Computed values

## CoPtNi₃Al₃ in P4mm, No. 99
MACE-MPA-0 (machine-learned potential) results
remark: without LO-TO splitting
highest-frequency Γ mode without LO–TO splitting: 341 cm^-1

## Li2ZnGeS2Se2 in Fmm2
SevenNet-l3i5 (machine-learned potential) results
remark: without LO-TO splitting
highest-frequency Γ mode without LO–TO splitting: 376 cm^-1

## ordered In₂.₅Ga₀.₅N₂Sb in Pmm2, No. 25
PET-MAD-S 1.6 (machine-learned potential) results
remark: without LO-TO splitting
highest-frequency Γ mode without LO–TO splitting: 627 cm^-1

## MgSn₃S₄ in R3̄m, No. 166
SevenNet-l3i5 (machine-learned potential) results
remark: without LO-TO splitting
highest-frequency Γ mode without LO–TO splitting: 257 cm^-1